Calculated properties

TiNb₂SbTe₆ (Fmm2) was studied in r2SCAN+rVV10, where its compression modulus equals 94 GPa.

Within DFT-r2SCAN, CaPd₃Se₄ (Pm3̄n) is found to have a compression modulus of 88 GPa.

CsRbCdSiSe₄ (Pca2₁) was studied in DFT-r2SCAN, where its compression modulus equals 23 GPa.

Within r2SCAN+rVV10, Rb₂BaSnTe₄ (P2₁2₁2) is found to have a compression modulus of 15 GPa.

Within r2SCAN+rVV10, AgAuHg (Ama2) is found to have a compression modulus of 110 GPa.

Within DFT-r2SCAN, Cs₃VO₄ (Pnma) is found to have a compression modulus of 30 GPa.

Within r2SCAN+rVV10, KNbSe₂ (P2₁/m) is found to have a compression modulus of 60 GPa.

Cs₂Te₃ (Cmc2₁) was studied in DFT-r2SCAN, where its compression modulus equals 11 GPa.